Computed values

With r²SCAN ΔSCF on r²SCAN+rVV10 geometries, we obtain for an N atom (in a molecule with no bond to the surface; bonded to H, C and N; donating an H bond to O) of intact adsorbed 1,2,4-triazole on α-cristobalite SiO2(101) with 4.9 single silanols per nm² (coverage 0.61 per nm²) (remark: not checked against measurements) a core-level N 1s binding-energy shift (relative to N bonded to H, C and N in gaseous triazole) of -0.06 eV, an initial-state part of the N 1s shift (relative to N bonded to H, C and N in gaseous triazole) of 0.82 eV and a final-state (screening) part of the N 1s shift (relative to N bonded to H, C and N in gaseous triazole) of -0.88 eV.
With transition-state theory on rev-vdW-DF2//r²SCAN+rVV10, we obtain for MoO2Br2 adsorbed on OH- and NH-terminated β-Si<sub>3</sub>N<sub>4</sub>(0001) (6.0 OH/nm², 6.0 NH/nm²) (1.50 nm² supercell, gas pressure 10 Pa) (remark: not checked against measurements; the slab has a lower form) a log10 of the fractional coverage of physisorbed or chemisorbed intact molecules in equilibrium with the gas at 250 °C, not counting reactions of -8.5.
With PBEsol + Landauer transport, we obtain for Cl substituting for Al at the Σ5 (210)[001] symmetric tilt grain boundary in CsCl-type NiAl (5.45 solute atoms per nm²) (remark: the same calculation in r2SCAN missed its lab check on pure metals' clean boundaries; may not be converged) an added area-specific resistance vs. the undoped boundary of 0.527 fΩ m², a specific resistance of 1.31 fΩ m², a R̄ of 57.2 % and a specific Landauer conductance (per unit area) of 0.4370 ×10¹⁵ S/m².
With ωB97M-V/SMD//B3LYP-D4, we obtain for the reaction of F⁻ with the Si(SiH<sub>3</sub>)<sub>3</sub>–Cl cluster model of halogen-etched Si that breaks the Si–Cl bond in water (1 further explicit water, etchant at 1 mol/L, associative path) (remark: this method missed its lab check; with so few waters the separated reactants lie too high, so the etchant seems too reactive) a relative electronic energy of the pre-reactive complex (separated reactants set to zero) of -25.7 kJ/mol, an E<sub>el</sub>(adduct intermediate) − E<sub>el</sub>(separated reactants) of -115.0 kJ/mol and an electronic energy of the exit-channel complex relative to the separated-reactant asymptote of -121.9 kJ/mol.
With scalar-relativistic r²SCAN, we obtain for a two-atom system of uncharged Ne and Os in free space (state: lowest found, energy reference: free atoms) (remark: not checked against measurements) an interaction potential at an internuclear distance of 0.25 Å of 7265.9 eV, an interaction potential at an internuclear distance of 0.3 Å of 4652.6 eV, an interaction potential at an internuclear distance of 0.35 Å of 3098.0 eV, an interaction potential at an internuclear distance of 0.4 Å of 2148.7 eV, an interaction potential at an internuclear distance of 0.45 Å of 1535.8 eV and an interaction potential at an internuclear distance of 0.5 Å of 1116.7 eV.
With HSE06 on r²SCAN geometries, we obtain for an O atom (bonded to 2 Ga and 1 Zn at 1.84 to 1.98 Å) (the lower in coupling of 2 such) in amorphous InGaZnO<sub>4</sub> (no defects, quench #7) (remark: such values missed their lab check; a learned potential made the glass; the sign means little, as η is near 1) a ¹⁷O quadrupole coupling C_Q (eQV_zz/h) of 5.23 MHz.
Calculations on Ca-doped tetragonal (P42/nmc) Hf<sub>0.5</sub>Zr<sub>0.5</sub>O<sub>2</sub> with Ca on 3.12% of cation sites and compensating vacancies on 1.56% of O sites (no applied stress, one SQS realization with cell contents Zr<sub>16</sub>Hf<sub>15</sub>CaO<sub>63</sub>) with r²SCAN (remark: the same calculation in r2SCAN+rVV10 missed its lab check) yield a total energy relative to the ferroelectric orthorhombic phase (Pca21) of 39.1 meV per formula unit.
Calculations on an O atom (bonded to 2 In and 1 Zn at 2.01 to 2.24 Å) in amorphous In-Zn oxide (In:Zn = 1:1) (defect-free, quenched sample 2) with LAK on r²SCAN geometries (remark: such values missed their lab check; a learned potential made the glass; the sign means little, as η is near 1) yield a ¹⁷O quadrupole coupling C_Q (eQV_zz/h) of -3.21 MHz.
With RPBE//rev-vdW-DF2, we obtain for *SiH<sub>2</sub>CH<sub>2</sub>CHCH<sub>2</sub> → *SiHCH<sub>2</sub>CHCH<sub>2</sub> + *H on the Co/Si-terminated CoSi(100) facet (remark: not checked against measurements) a reaction energy with each species adsorbed separately of 0.24 eV.
Calculations on off-center substitutional N at the Si site in Si<sub>2</sub>V in P6<sub>2</sub>22 with PBEsol + defect scattering theory (remark: not checked against measurements; only the initial slope, as a whole at.% may add far less) yield a direction-averaged residual resistivity per atomic percent in the dilute limit of 60.7 μΩ cm per at.%.
With GGA-PBEsol, we obtain for Pb<sub>2</sub>Y in Cmcm (r2SCAN-relaxed structure, c < a < b) a Sharvin conductance per unit area through the (001) plane of 0.598 ×10¹⁵ S/m², a Sharvin conductance per unit area through the (100) plane of 0.465 ×10¹⁵ S/m², a Sharvin conductance per unit area through the (010) plane of 0.406 ×10¹⁵ S/m², a Sharvin conductance per unit area through the (110) plane of 0.462 ×10¹⁵ S/m², a Sharvin conductance per unit area through the (101) plane of 0.518 ×10¹⁵ S/m² and a Sharvin conductance per unit area through the (011) plane of 0.590 ×10¹⁵ S/m².
Calculations on the gas-phase ion-pair formation e⁻ + AlF3(NHMe2) → AlF2(NHMe2)⁺ + F⁻ + e⁻ with ωB97M-V//ωB97X-D3(BJ) (remark: not checked against measurements) yield a thermodynamic threshold energy at 0 K of 9.78 eV.
With HSE06, we obtain for tetragonal (P42/nmc) Hf<sub>0.5</sub>Zr<sub>0.5</sub>O<sub>2</sub> co-doped with Al on 6.25% and Ce on 3.12% of the cation sites, with compensating vacancies on 1.56% of the O sites (no applied stress, one SQS realization with cell contents Zr<sub>15</sub>Hf<sub>14</sub>Al<sub>2</sub>CeO<sub>63</sub>) (remark: the same calculation in r2SCAN+rVV10 missed its lab check; the tetragonal cell is distorted, and is tetragonal only on average; the cell is held, and may deform if free) an ε<sub>r</sub>^S (static, mean) of 35.4, a smallest eigenvalue of the static ε<sub>r</sub> tensor at zero strain change of 20.2, an intermediate principal value of the clamped static dielectric tensor of 41.7 and a largest principal low-frequency dielectric constant, clamped (fixed strain) of 44.5.
Calculations on the Rh/TaN/Rh via interface, fcc Rh(111) on both sides, with 11 atomic planes of Ta-terminated rock-salt TaN(111) (stack listed bottom to top, 4:3:4 surface unit cells, maximum strain 0.1%, twist between close-packed rows of successive crystals 30° then 30°, leads twinned) with RPBE (remark: the same calculation in r2SCAN missed its lab check; an idealized interface; a lower structure may exist) yield an adhesion energy per unit area at the upper Rh/TaN interface of 5.13 J/m².
Calculations on the aqueous cleavage of the In-O bond of In(OH)2(H2O)-OSn(OH)3 (a cluster model of an oxide of In, Ga, Zn or Sn, such as IGZO or ITO) by oxalic acid (extra explicit waters: 3, etchant: 1 M, path: new group binds to the metal first) with r²SCAN-D4/SMD//B3LYP-D4 (remark: this method missed its lab check; includes the metal's uptake of water; the metal may hold too few waters; forms with a further bridge, which can be much lower, were left out) yield a ΔG(separated reactants → reactant complex) at 25 °C of -18.3 kJ/mol, a first transition-state free energy referenced to the reactants at infinite separation (indium–oxygen bond formation, 25 °C) of 23.6 kJ/mol, a Gibbs free energy of the first intermediate (bond intact, new non-water ligand on the metal) relative to the separated reactants at 25 °C of -66.2 kJ/mol, a relative Gibbs energy ΔG of INT2 (bond uncleaved, incoming non-water group bound to the metal, 25 °C, separated reactants as zero) of -89.9 kJ/mol, a Gibbs energy ΔG of the In–O bond-breaking transition state TS3 at 25 °C referenced to infinitely separated reactants of -31.7 kJ/mol and a G(product complex) − G(separated reactants) at 25 °C of -38.9 kJ/mol.
With transition-state theory on rev-vdW-DF2//r²SCAN+rVV10, we obtain for the reaction [C4H4N]* + Hf(NMe2)4 → NMe2* + [C4H4N]Hf(NMe2)3* (Hf(NMe2)4 = tetrakis(dimethylamido)hafnium) at a full inhibitor layer of pyrrole (bound by pyrrole → C4H4N* + ½ H2; 4.0 per nm²) on bare Cu(111) (1.48 nm² cell, gas at 10 Pa) (remark: not checked against measurements; with estimated vibrations) a log10[k(250 °C)/s⁻¹] for the adsorbed precursor state reacting of -8.6.
With r²SCAN+rVV10, we obtain for polar orthorhombic (Pca21) HfO2 with Al on 6.25% of the cation sites, compensating vacancies on 1.56% of the O sites and uncompensated vacancies on 1.56% of the O sites (stress-free, one quasi-random Hf30Al2O62 cell) (remark: not checked against measurements) a cell length a of 5.212 Å, a lattice constant b of 4.992 Å and a lattice constant c of 5.020 Å.
Calculations on the gas-phase dissociation TiF3(NH3)⁻ (in loosely held pieces) → TiF2(NH3)⁻ + F with ωB97M-V//ωB97X-D3(BJ) (remark: not checked against measurements; a ground state's spin is unsure; spin-contaminated) yield a fragmentation energy at 0 K of 6.11 eV.
Calculations on α-Ti (geometry optimized at the r²SCAN level) with LAK (remark: the lattice has imaginary phonons at 295 K in one or more functionals) yield a ρλ along the a axis at constant λ of 13.2 ×10⁻¹⁶ Ω m², a product of bulk resistivity and electron mean free path for current along c, with constant mean free path of 10.8 ×10⁻¹⁶ Ω m² and a ρλ product (constant mean free path, from the direction-averaged conductivity) of 12.3 ×10⁻¹⁶ Ω m².
With transition-state theory on r²SCAN+rVV10, we obtain for the reaction O-H* + Hf(MeCp)2Me(OMe) → O-Hf(MeCp)2Me* + MeOH (Hf(MeCp)2Me(OMe) = methoxo(methyl)bis(methylcyclopentadienyl)hafnium) at a full inhibitor layer of butanethiol (bound by BuSH + OH* → C4H9S* + H2O; 3.3 per nm²) on amorphous HfO2 with 6.7 OH per nm² (1.19 nm² cell, gas at 10 Pa) (remark: not checked against measurements; a surface atom is drawn up, over an unknown barrier; an unconfirmed saddle; one patch of a glass that a learned potential made; with estimated vibrations) a log10 of the first-order pre-exponential factor for reaction of the adsorbed species in s⁻¹ at 250 °C of 10.3 and a log10[k(250 °C)/s⁻¹] for the adsorbed precursor state reacting of -6.1.
Calculations on the reaction Ru(EtCp)2 → Ru(EtCp)* + EtCp* (Ru(EtCp)2 = bis(ethylcyclopentadienyl)ruthenium) on amorphous WO<sub>3</sub>, OH coverage 4.1 nm⁻² (native WOx model) (1.46 nm² supercell, gas pressure 10 Pa) with transition-state theory on rev-vdW-DF2//r²SCAN+rVV10 (remark: this method missed its lab check on sticking probabilities; a higher saddle may lie on the way; one patch of a glass that a learned potential made; the saddle covers only part of the step; with estimated vibrations) yield a log10[k(250 °C)/s⁻¹] for the adsorbed precursor state reacting of -12.7.
Calculations on AsB in F-43m (tensile loading in the [110] direction, uniaxial stress state) with r²SCAN yield a minimum B–As distance at maximum stress among atoms that are neighbors in the unstrained crystal of 2.05 Å and a longest B-As distance at maximum stress among pairs that are neighbours in the undeformed lattice of 2.37 Å.
With r²SCAN, we obtain for Al-terminated θ-CuAl2(101) with a flat, clean surface (cut with its top layer 1.19 Å above the next (Al) layer, primitive surface cell) a relaxation of the surface layer spacing d<sub>12</sub> (positive if it expands) of -36.9 %.
Calculations on the C<sub>Si</sub> defect in fluorite-type NiSi<sub>2</sub> with GGA-PBEsol (remark: not checked against measurements) yield a diagonal component of the isotropic elastic dipole tensor, P<sub>11</sub> = P<sub>22</sub> = P<sub>33</sub> (positive for lattice expansion) of -7.9 eV.
With PBEsol + Boltzmann transport with a constant mean free path, we obtain for La5Ru3Al2 in I213 (r2SCAN structure) (remark: the same calculation in r2SCAN missed its lab check) an ordinary low-field Hall coefficient R<sub>H</sub> at 295 K (negative for electrons) of 4.14 ×10⁻¹⁰ m³/C.
With HSE06+rVV10 on r²SCAN+rVV10 geometries, we obtain for one Mg atom on free-standing graphene with a four-atom hole (one C and its three neighbours) (remark: the same calculation in r2SCAN+rVV10 missed its lab check) a maximum binding energy over all sites, relative to the free atom (positive = bound) of 1.40 eV, a transition-state energy relative to the isolated atom, for passage through the sheet of -1.39 eV, a ΔE at the most stable site, relative to an adatom on the defect-free sheet of -1.23 eV and a transition-state energy for passing through the sheet, relative to an adatom on the pristine sheet of -1.21 eV.
Calculations on V_O + N near the interface of a-SiO<sub>2</sub> on a-InGaZnO<sub>4</sub> (model 2) (0.4 Å deep in a-SiO<sub>2</sub>, measured from interface 1) with HISS (remark: one site in one model; includes a wider rearrangement of the stack; not checked against measurements) yield a binding energy E<sub>b</sub> referenced to an isolated N atom, positive for a bound state, with the defect charge unchanged at +1 of 3.57 eV, a binding energy E<sub>b</sub> referenced to an isolated N atom, positive for a bound state, with the defect charge unchanged at 0 of 3.95 eV, an energy required to remove the N atom to a free atom, with the Fermi level at the VBM of amorphous InGaZnO<sub>4</sub> of 1.32 eV, a binding energy E<sub>b</sub> referenced to an isolated N atom, positive for a bound state, for the Fermi level at the middle of the amorphous InGaZnO<sub>4</sub> band gap of 3.29 eV and a N binding energy with E<sub>F</sub> at the conduction band edge of a-InGaZnO<sub>4</sub> (free-atom reference, positive = bound) of 5.53 eV.
With r²SCAN+rVV10, we obtain for Sr-doped tetragonal (P42/nmc) ZrO<sub>2</sub> with Sr on 3.12% of cation sites and compensating vacancies on 1.56% of O sites (lattice-matched to the polar phase's (111) plane under +1% biaxial strain, own minimum-energy orientation, cation disorder from a single Zr<sub>31</sub>SrO<sub>63</sub> SQS) a CN_eff(Sr) of 7.5, a mean bond distance of Sr to its bonded neighbours of 2.487 Å, a CN_eff(Zr) of 6.4, a mean bond distance of Zr to its bonded neighbours of 2.148 Å, a CN_eff(O) of 3.2 and a mean bond distance of O to its bonded neighbours of 2.152 Å.
Calculations on MoCl<sub>5</sub>* dissociation to MoCl<sub>4</sub>* + Cl* on H/Mo(110) with 10.7 H atoms/nm² (supercell area of 1.12 nm²) with r²SCAN+rVV10//rev-vdW-DF2 (remark: the same calculation in rev-vdW-DF2 missed its lab check on clean surfaces' barriers; the saddle has no imaginary mode on a rigid slab; the layer rearranges into a higher form than its reference, and a lower one may exist) yield a transition-state energy relative to the gas-phase reactant of -5.17 eV.
With HISS, we obtain for the Sc<sub>Si</sub> defect in Si (total spin moment of 0 μB in the +1 charge state and 1 μB in the 0 charge state, with a metastable structure in the 0 charge state) (remark: it has rearranged away from the named sites) a mass-weighted structural difference ΔQ = (Σ m<sub>i</sub> ΔR_i²)^½ between charge states +1 and 0 of 1.08 amu^½ Å and a maximum atomic displacement between charge states +1 and 0 of 0.10 Å.
With CCSD(T)//ωB97X-D3(BJ), we obtain for gaseous ZrMeF3 (name: trifluoro(methyl)zirconium) (remark: not checked against measurements) a vertical ionization potential of 10.74 eV, an adiabatic ionization energy of 9.77 eV, an electron affinity E(optimized neutral) − E(optimized anion) of 0.35 eV and a VDE of the anion of 1.39 eV.
Calculations on an In atom (with a share of the trapped electrons; neighbours O at 2.16, 2.16, 2.16 and 2.25 Å; nearest metal Zn at 2.87 Å; 1.77 Å from the defect) at an O vacancy (charge 0; the missing O was bonded to 2 In and 2 Zn; nearest metals Zn at 1.7 Å, In at 1.8 Å, In at 2.1 Å, Zn at 2.9 Å and Zn at 3.5 Å) in amorphous indium zinc oxide with an atomic In:Zn ratio of 1:2 with r²SCAN (remark: a learned potential made the glass; it may ionize in a larger cell) yield an additional s electron count in the atom's sphere compared with its defect-free value of 0.08.